First-principles data

r2SCAN run on AlCu3 (Pmmn, no. 59), unsupported (010) film with a thickness of 0.39 nm, made, with a the shorter of a and b, 3 atomic layers, both terminations Al/Cu finished: density of states at the Fermi level = 0.381 states/(eV atom)
r2SCAN on PBEsol geometries run on tantalum (Im-3m, no. 229), Ar randomly substituted for Ta, concentration of 3.0 per 100 host sites (remark: many defects may have changed form on relaxing) finished: density of states at the Fermi level = 1.1 states/(eV atom)
r2SCAN on PBEsol geometries run on tungsten (Im-3m, no. 229), Pt randomly substituted for W, concentration of 12.0 per 100 host sites finished: density of states at the Fermi level = 0.59 states/(eV atom)
PBEsol on rescaled r2SCAN geometries run on hafnium nitride (Fm-3m, no. 225), unsupported (100) film with a thickness of 1.13 nm, made, number of atomic layers N = 5 finished: density of states at the Fermi level = 0.300 states/(eV atom)
LDA on PBEsol geometries run on Mo (Im-3m), randomly placed Zn atoms on Mo sites, 3.0 per 100 lattice sites finished: density of states at the Fermi level = 0.56 states/(eV atom)
r2SCAN run on tungsten carbide (P-6m2, no. 187), unsupported (0001) film with a thickness of 1.28 nm, made, 9-atomic-layer slab, W termination on both surfaces, ordered F overlayer adsorbed on the upper one at a coverage of 6.8 atoms/nm² finished: density of states at the Fermi level (per atom of the conductor) = 0.193 states/(eV atom)
r2SCAN on PBEsol geometries run on nickel monosilicide (Pnma, no. 62), Al randomly substituted for Si, c = 3.1/100 per lattice site, or 6% relative to Si sites only finished: density of states at the Fermi level = 0.24 states/(eV atom)
RPBE on rescaled r2SCAN geometries run on Ag (Fm-3m), free-standing 1.19 nm thick (111) film, 5 atomic layers, with 6.9 N atoms/nm² adsorbed in an ordered layer on the top face (remark: functionals differ widely on its moments) finished: density of states at the Fermi level (per atom of the conductor) = 0.341 states/(eV atom)
RPBE on rescaled r2SCAN geometries run on trimolybdenum silicide (Pm-3n, no. 223), freestanding [100]-oriented nanowire, 0.96 nm in diameter,, 24-atom Mo18Si6 repeat unit finished: density of states at the Fermi level = 0.788 states/(eV atom)
r2SCAN run on Al3Os2 (I4/mmm, no. 139), unsupported (110) film with a thickness of 1.32 nm, made, number of atomic layers N = 6 finished: density of states at the Fermi level = 0.627 states/(eV atom)
RPBE on rescaled r2SCAN geometries run on tantalum arsenide (I41md, no. 109), unsupported (001) film with a thickness of 1.17 nm, made, asymmetric slab of 8 atomic layers, ordered F adlayer (8.4 atoms/nm²) on the Ta-terminated top surface finished: density of states at the Fermi level (per atom of the conductor) = 0.410 states/(eV atom)
RPBE on rescaled r2SCAN geometries run on copper dialuminide (I4/mcm, no. 140), unsupported (110) film with a thickness of 3.11 nm, made, atomic layers: 29, termination: Al on both faces, as-cut spacing to next Al layer: 1.35 Å, adsorbate: ordered O on top face, coverage: 4.9 atoms/nm² finished: density of states at the Fermi level (per atom of the conductor) = 0.365 states/(eV atom)
r2SCAN on PBEsol geometries run on AlIr (Pm-3m, no. 221), Mg randomly substituted for Al, c = 11.8/100 per lattice site, or 24% relative to Al sites only finished: density of states at the Fermi level = 0.12 states/(eV atom)
r2SCAN on PBEsol geometries run on cobalt disilicide (Fm-3m, no. 225), Pt randomly substituted for Co, c = 12.1/100 per lattice site, or 36% relative to Co sites only finished: density of states at the Fermi level = 0.25 states/(eV atom)
RPBE on rescaled r2SCAN geometries run on purple plague (Fm-3m, no. 225), freestanding [110]-oriented nanowire, 1.16 nm in diameter,, 25-atom Al16Au9 repeat unit finished: density of states at the Fermi level = 0.447 states/(eV atom)
PBEsol + non-self-consistent spin-orbit coupling run on Pt (Fm-3m), free-standing 1.13 nm thick (111) film, 5 atomic layers, with 7.5 N atoms/nm² adsorbed in an ordered layer on the top face finished: density of states at the Fermi level (per atom of the conductor) = 1.53 states/(eV atom)
PBEsol on rescaled r2SCAN geometries run on TaN (P-6m2), free-standing 1.34 nm diameter [0001] nanowire, 38 atoms per repeat, as Ta19N19 (remark: a lower magnetic state may have been missed) finished: density of states at the Fermi level = 0.419 states/(eV atom)
PBEsol on rescaled r2SCAN geometries run on OsSi (Pm-3m), free-standing 2.97 nm thick (111) film, 35 atomic layers, both faces Si-terminated finished: density of states at the Fermi level = 0.188 states/(eV atom)
r2SCAN run on rhodium (Fm-3m, no. 225), freestanding [110]-oriented nanowire, 1.67 nm in diameter,, 43-atom repeat unit (remark: magnetic here, unlike the bulk, perhaps spuriously; functionals differ widely on its moments) finished: density of states at the Fermi level = 1.42 states/(eV atom)
RPBE on rescaled r2SCAN geometries run on cobalt monosilicide (P213, no. 198), unsupported (110) film with a thickness of 0.62 nm, made, 12 layers, Si on both surfaces, cut plane 0.58 Å above the next Co/Si layer, 3.7 O per nm² as an ordered adlayer on the top surface (remark: functionals differ widely on its moments) finished: density of states at the Fermi level (per atom of the conductor) = 0.704 states/(eV atom)
LDA on PBEsol geometries run on Ti72C18N10 in the amorphous state, generated by melt quenching (remark: a learned potential made the glass) finished: density of states at the Fermi level = 0.92 states/(eV atom)
PBEsol on rescaled r2SCAN geometries run on tungsten disilicide (I4/mmm, no. 139), unsupported (110) film with a thickness of 1.14 nm, made, 5-atomic-layer slab, ordered Cl adsorption on the top side at a coverage of 5.6 × 10¹⁴ atoms/cm² finished: density of states at the Fermi level (per atom of the conductor) = 0.558 states/(eV atom)
r2SCAN on PBEsol geometries run on ruthenium (P63/mmc, no. 194), Zn randomly substituted for Ru, concentration of 3.1 per 100 host sites finished: density of states at the Fermi level = 0.80 states/(eV atom)
LDA on PBEsol geometries run on Ir (Fm-3m), randomly placed Ar atoms on Ir sites, 2.9 per 100 lattice sites finished: density of states at the Fermi level = 0.91 states/(eV atom)
PBEsol run on nickel (Fm-3m, no. 225), freestanding [111]-oriented nanowire, 0.56 nm in diameter,, 14-atom repeat unit (remark: a lower magnetic state may have been missed) finished: density of states at the Fermi level = 2.61 states/(eV atom)
RPBE on rescaled r2SCAN geometries run on platinum dialuminide (Fm-3m, no. 225), freestanding [110]-oriented nanowire, 0.76 nm in diameter,, 11-atom Al7Pt4 repeat unit (remark: run without spin, though it may be magnetic) finished: density of states at the Fermi level = 0.990 states/(eV atom)
PBEsol run on amorphous Ru48Mo12N40, melt-quenched (remark: some light atoms bonded to each other; not fully relaxed; a learned potential made the glass) finished: density of states at the Fermi level = 0.62 states/(eV atom)
r2SCAN on PBEsol geometries run on aluminum (Fm-3m, no. 225), Rh randomly substituted for Al, concentration of 2.9 per 100 host sites finished: density of states at the Fermi level = 0.35 states/(eV atom)
RPBE on rescaled r2SCAN geometries run on zirconium trialuminide (I4/mmm, no. 139), unsupported (001) film with a thickness of 1.08 nm, made, D0_23 structure, 7-layer slab, both surfaces Al-terminated, cut plane 2.14 Å above the next mixed Al/Zr layer finished: density of states at the Fermi level = 0.504 states/(eV atom)